compound, symmetry, case, method, remark, surface energy [J m⁻²]
intermetallic RuPdZnGa, #216, "(110) slab, film thickness 6.4 Å", r2SCAN meta-GGA, -, 1.73
intermetallic AuAg2Sn, #119, "(100) slab, film thickness 4.3 Å", MACE-MPA-0 (machine-learned potential), -, 0.62
intermetallic Hf4Rh3Zn, #139, "(100) slab, film thickness 9.2 Å", HSE06 hybrid DFT, doubtful: it includes the strain energy of another functional's geometry, 1.56
YGe, I41/amd, "(001) surface, 21.3 Å film", DFT-LDA, doubtful: it includes the strain energy of another functional's geometry, 1.10
SrScCuTe3 (strontium scandium copper telluride), #63, "(110) slab, film thickness 8.0 Å", r2SCAN meta-GGA, -, 0.51
intermetallic CoPt5, #189, "(10-10) slab, film thickness 4.1 Å", DFT (PBEsol), -, 2.38
Zr3W3N4 (zirconium tungsten nitride), #5, "(100) slab, film thickness 11.8 Å", r2SCAN+SOC, doubtful: it includes the strain energy of another functional's geometry, 2.04
InTeS2, R-3m, "(11-20) surface, 13.2 Å film", TM, doubtful: it includes the strain energy of another functional's geometry, 0.43
Ba5Bi2O2 (barium bismuth oxide), #12, "(010) slab, film thickness 5.5 Å", PBEsol+D3, doubtful: it includes the strain energy of another functional's geometry, 0.60
SnHg3Se4 (tin mercury selenide), #121, "(100) slab, film thickness 6.3 Å", r2SCAN meta-GGA, -, 0.19
MgScHf, P4/nmm, "(100) surface, 6.3 Å film", BEEF-vdW, doubtful: it includes the strain energy of another functional's geometry, 1.41
intermetallic Au6CuAl2, #69, "(001) slab, film thickness 12.4 Å", vdW-DF2, doubtful: it includes the strain energy of another functional's geometry, 0.60
Rb3LuF6 (rubidium lutetium fluoride), #12, "(010) slab, film thickness 9.9 Å", HSE06 hybrid DFT, -, 0.29
Y2PTe, #166, "(11-20) slab, film thickness 8.1 Å", r2SCAN meta-GGA, -, 1.18
PtSe (platinum selenide), #84, "(110) slab, film thickness 11.9 Å", DFT-LDA, doubtful: it includes the strain energy of another functional's geometry, 1.34
intermetallic MgRh2Ni, #119, "(100) slab, film thickness 7.5 Å", DFT (PBEsol), -, 1.96
intermetallic NbMnIrAl, #216, "(110) slab, film thickness 6.4 Å", HISS, doubtful: it includes the strain energy of another functional's geometry, 1.67
intermetallic Fe5Co3Pd2, #123, "(101) slab, film thickness 8.1 Å", DFT (PBEsol), -, 2.56
intermetallic InAuCuBi, #156, "(11-20) slab, film thickness 6.5 Å", PET-MAD-S 1.6 (machine-learned potential), -, 0.70
BiNbO4 (bismuth niobium oxide), #15, "(010) slab, film thickness 16.8 Å", MACE-MPA-0 (machine-learned potential), -, 0.63
intermetallic Pd5Al2, #15, "(001) slab, film thickness 10.7 Å", BEEF-vdW, doubtful: it includes the strain energy of another functional's geometry, 1.54
Hf2CrIn, P4/mmm, "(110) surface, 6.9 Å film", DFT (PBEsol), -, 1.94
CuBiO3 (copper bismuth oxide), #14, "(001) slab, film thickness 16.7 Å", MACE-MPA-0 (machine-learned potential), -, 0.29
La2RuSi (lanthanum ruthenium silicide), #160, "(11-20) slab, film thickness 6.3 Å", optB88-vdW, doubtful: it includes the strain energy of another functional's geometry, 1.11